Calculated properties

According to r2SCAN+rVV10, Sc4SbTe4 in I4/m has a theoretical density of 5.43 g/cm^3, a ΔE vs. competing phases of 79 meV per atom, a cohesive energy per atom of 4.58 eV/atom and a density of states at the Fermi level of 0.33 per eV per atom.
At the r2SCAN+rVV10 level, CaZnS₂ in No. 31 shows a theoretical density of 3.38 g/cm^3.
At the r2SCAN level, K₂SnSb in No. 57 shows a theoretical density of 3.68 g/cm^3, a ΔE vs. competing phases of -13 meV per atom, a cohesive energy per atom of 2.38 eV/atom and a density of states at the Fermi level of 0.16 per eV per atom.
According to r2SCAN, AlB2-type niobium diboride in No. 191 has a theoretical density of 6.86 g/cm^3, a ΔE vs. competing phases of 2 meV per atom, a cohesive energy per atom of 7.00 eV/atom and a density of states at the Fermi level of 0.33 per eV per atom. When it is measured, the density is 6.92 g/cm³ (hexagonal) and the cohesive energy is 7.05 eV per atom (hexagonal, atomization energy from thermochemical data at 298 K).
At the r2SCAN+rVV10 level, AgHg₂InTe₄ in No. 121 shows a theoretical density of 6.91 g/cm^3, a ΔE vs. competing phases of 1 meV per atom and a cohesive energy per atom of 2.41 eV/atom.
According to r2SCAN, Y₂Ga₃ in No. 139 has a theoretical density of 5.98 g/cm^3, a ΔE vs. competing phases of 284 meV per atom, a cohesive energy per atom of 3.84 eV/atom and a density of states at the Fermi level of 0.46 per eV per atom.
At the r2SCAN level, Cs₃Au₄ in No. 71 shows a theoretical density of 7.61 g/cm^3, a ΔE vs. competing phases of 22 meV per atom, a cohesive energy per atom of 2.57 eV/atom and a density of states at the Fermi level of 0.17 per eV per atom.
According to r2SCAN, SmTh₃Pt₁₂ in No. 123 has a theoretical density of 17.92 g/cm^3, a ΔE vs. competing phases of -13 meV per atom and a density of states at the Fermi level of 0.08 per eV per atom.
According to r2SCAN+rVV10, NbFeSi in No. 62 has a theoretical density of 7.11 g/cm^3, a ΔE vs. competing phases of -54 meV per atom, a cohesive energy per atom of 6.08 eV/atom and a density of states at the Fermi level of 0.60 per eV per atom.
At the r2SCAN+rVV10 level, Bi₇Ti₄NbO₂₁ in No. 5 shows a theoretical density of 8.18 g/cm^3, a ΔE vs. competing phases of 0 meV per atom and a cohesive energy per atom of 5.47 eV/atom.
At the r2SCAN level, ThRhCd2 in Cmcm shows a theoretical density of 10.52 g/cm^3, a ΔE vs. competing phases of 6 meV per atom, a cohesive energy per atom of 3.92 eV/atom and a density of states at the Fermi level of 0.34 per eV per atom.
At the r2SCAN level, 6H-perovskite LiBa₃Os₂O₉ shows a theoretical density of 7.60 g/cm^3, a ΔE vs. competing phases of 15 meV per atom, a cohesive energy per atom of 5.49 eV/atom and a density of states at the Fermi level of 0.30 per eV per atom.
At the r2SCAN level, Ho₃Ni₂Sn₃ in No. 63 shows a theoretical density of 9.29 g/cm^3, a ΔE vs. competing phases of 3 meV per atom and a density of states at the Fermi level of 0.35 per eV per atom.
At the r2SCAN level, weberite-type calcium pyroantimonate shows a theoretical density of 5.17 g/cm^3, a ΔE vs. competing phases of -81 meV per atom and a cohesive energy per atom of 5.01 eV/atom.
At the r2SCAN+rVV10 level, ordered In₁.₅Ga₀.₅O₃ in No. 206 shows a theoretical density of 6.97 g/cm^3, a ΔE vs. competing phases of 38 meV per atom and a cohesive energy per atom of 4.74 eV/atom.
According to r2SCAN, CaW₂B₆ in No. 71 has a theoretical density of 8.39 g/cm^3, a ΔE vs. competing phases of 42 meV per atom, a cohesive energy per atom of 6.51 eV/atom and a density of states at the Fermi level of 0.29 per eV per atom.
According to r2SCAN+U, Li₂Cr₃SbO₈ in No. 186 has a theoretical density of 4.93 g/cm^3 and a ΔE vs. competing phases of -22 meV per atom.
At the r2SCAN+rVV10 level, monoclinic zinc diarsenide shows a theoretical density of 5.19 g/cm^3, a ΔE vs. competing phases of -73 meV per atom and a cohesive energy per atom of 2.80 eV/atom. In experiments on ZnAs2 (P21/c), the density is 5.08 g/cm³.
According to r2SCAN, Ba₅SnI₅ in No. 12 has a theoretical density of 4.48 g/cm^3, a ΔE vs. competing phases of -3 meV per atom, a cohesive energy per atom of 3.45 eV/atom and a density of states at the Fermi level of 0.35 per eV per atom.
According to r2SCAN, V₂MoOs in No. 225 has a theoretical density of 11.63 g/cm^3, a ΔE vs. competing phases of -44 meV per atom, a cohesive energy per atom of 6.11 eV/atom and a density of states at the Fermi level of 0.33 per eV per atom.
At the r2SCAN+rVV10 level, ScIn₂Cl₅ in No. 62 shows a theoretical density of 3.44 g/cm^3, a ΔE vs. competing phases of 11 meV per atom and a cohesive energy per atom of 3.74 eV/atom.
At the r2SCAN level, TiPt₂ in No. 139 shows a theoretical density of 15.57 g/cm^3, a ΔE vs. competing phases of 85 meV per atom, a cohesive energy per atom of 6.23 eV/atom and a density of states at the Fermi level of 0.63 per eV per atom.
At the r2SCAN+U level, K3Mn2F7 in I4/mmm shows a theoretical density of 3.17 g/cm^3 and a ΔE vs. competing phases of 0 meV per atom.
According to r2SCAN, Tm2Ta3Si4 in P21/c has a theoretical density of 10.56 g/cm^3, a ΔE vs. competing phases of -72 meV per atom and a density of states at the Fermi level of 0.38 per eV per atom.